Ba3V2O3S4 (P63), Nb substituting for V (3-fold site), 1 in 4
functional: HISS
net spin magnetization integrated over the cell: 4 μ_B
maximum site-projected spin moment: 1.863 μ_B

GePd4Pt2Si2 (P1), neutral Pd on the Pt site (3-fold site), 27-atom simulation cell, with respect to the elemental phases
functional: hybrid DFT (HSE06)
remark: doubtful: it includes the strain energy of another functional's geometry
defect formation enthalpy ΔHf: -0.18 eV

AgPt2Sn4 (R-3m), substitutional Al on the Sn site (4-fold site), 1 of 16 replaced
functional: DFT (PBEsol)
N(E) within ~0.4 eV of EF: 0.356 states/eV per atom

HgZn3STe3 (Amm2)
functional: r2SCAN+rVV10
average volume per atom: 27.4 A^3/atom

NiTiZr2 (P4mm), (110)-oriented surface, 8.7 Å thick
functional: DFT (r2SCAN)
vacuum work function: 3.64 eV

Cu5NiPt2 (Pmmm), neutral Cu vacancy (site 4 of 4), 32-atom simulation cell, with respect to the elemental phases
functional: hybrid DFT (HSE06)
remark: doubtful: it includes the strain energy of another functional's geometry
defect formation enthalpy ΔHf: 1.33 eV

O1-NiO2 (P-3m1)
functional: HSE06+D3
lattice parameter a: 2.760 Å
lattice parameter c: 4.550 Å

Pt3Se4Te2, substitutional Bi on the Pt site (next to 3 Se and 3 Te) in a sheet, 1 of 9 replaced
functional: hybrid DFT (HSE06)
remark: doubtful
E_vac − E_CBM: 4.55 eV

Nb3WV2C6 (Pm), neutral Nb vacancy (site 1 of 3), 24-atom cell
functional: r2SCAN+SOC
N(E) within ~0.4 eV of EF: 0.391 states/eV per atom

Br3CsK2 (P-3m1)
functional: DFT (PBEsol)
directionally averaged hole effective mass (harmonic mean): 1.381 m_e

Ti2NbZn (I4/mmm), (100) surface, 3.9 Å film
functional: DFT (r2SCAN)
vacuum work function: 3.92 eV

Mg2RhAu (Fm-3m), neutral Rh-on-Au antisite, 32-atom cell, from the pure elements
functional: MACE-MPA-0 (machine-learned potential)
defect formation enthalpy ΔHf: 0.04 eV

Ti2ZnSb3 (P-4m2), Au substituting for Zn, 1 in 4
functional: HISS
N(E) within ~0.4 eV of EF: 0.444 states/eV per atom

Ca2Ga4Ge3LaSiY (Cm)
functional: hybrid DFT (HSE06)
average volume per atom: 22.6 A^3/atom

CaGa4Ti2 (I4/mmm), (100)-oriented surface, 10.2 Å thick
functional: hybrid DFT (HSE06)
vacuum work function: 4.43 eV

CoGeMn (P6_3/mmc), substitutional vanadium on the Mn site, 25% V-doped
functional: v2-sregTM
remark: doubtful
N(E) within ~0.4 eV of EF: 0.783 states/eV per atom
spin polarisation in the vicinity of the Fermi level: -19.11 %
net spin magnetization integrated over the cell: 8.428 μ_B
maximum site-projected spin moment: 2.855 μ_B

GeIr2LaP (P4/nmm)
functional: PET-OMat-S (machine-learned potential)
bulk elastic modulus: 162 GPa

CaLiSn (P-6m2), (11-20)-oriented surface, 7.3 Å thick
functional: DFT (PBEsol)
N(E) within ~0.2 eV of EF: 0.370 states/eV per atom

Mo2Nb2S3Se5 (Cm), substitutional P on the Se site (site 1 of 5), 1 of 15 replaced
functional: HSE06+D3(BJ)
N(E) within ~0.4 eV of EF: 0.261 states/eV per atom

Ag2F8PdSn (P-1), (110)-oriented surface, 7.5 Å thick
functional: DFT (r2SCAN)
ionization potential (IP): 6.88 eV

Ca3OSi (Imma), substitutional In on the Ca site (11-fold site), 1 of 18 replaced
functional: r2SCAN+D4
maximum site-projected spin moment: 0.109 μ_B

AgAu6Sn8 (R-3), (10-11)-oriented surface, 13.1 Å thick
functional: DFT (PBEsol)
remark: doubtful
N(E) within ~0.2 eV of EF: 0.393 states/eV per atom

Mo5S7SeTe2 (Cm)
functional: HISS
theoretical minimum direct band gap: 2.015 eV
directionally averaged hole effective mass (harmonic mean): 0.834 m_e

VHfNbC3 (P3m1), neutral Hf vacancy, 24-atom cell
functional: DFT (LDA)
N(E) within ~0.4 eV of EF: 0.370 states/eV per atom

PdAg (P-6m2), (11-20) surface, 5.6 Å film
functional: optB88-vdW
theoretical energy gap: 0.00 eV

AgCdLaP2 (P3m1), substitutional Mg on the Ag site, 1 of 9 replaced
functional: r2SCAN+rVV10
remark: doubtful
ΔE_sub: -0.59 eV

S2Se8Sn4Ti (P3m1), neutral S vacancy (site 1 of 2), 45-atom simulation cell, with respect to the elemental phases
functional: SCAN+rVV10
remark: doubtful: it includes the strain energy of another functional's geometry
defect formation enthalpy ΔHf: 1.59 eV

2H-molybdenum(IV) selenide, substitutional Ir on the Mo site, 1 of 8 replaced
functional: GFN1-xTB (tight binding)
remark: doubtful: it relaxed to a cell whose proportions differ from the given one's by over 8%
theoretical energy gap between occupied and unoccupied states: 0.000 eV

rhombohedral AlBiO3 (R3c), substitutional Pd on the Al site, 1 of 8 replaced
functional: DFT (PBEsol)
ΔE_sub: 7.94 eV

CHf6N7Zr2 (Pmmm), neutral Zr vacancy (next to 2 C and 4 N), 32 atoms/cell
functional: TM
N(E) within ~0.4 eV of EF: 0.241 states/eV per atom

BiKO2 (C2/c), substitutional Si on the Bi site, 1 of 8 replaced
functional: DFT (r2SCAN)
ΔE_sub: -2.88 eV

La4GeP2 (Cmcm), (110) surface, 8.1 Å film
functional: hybrid DFT (HSE06)
remark: doubtful: it includes the strain energy of another functional's geometry
surface energy: 1.03 J/m2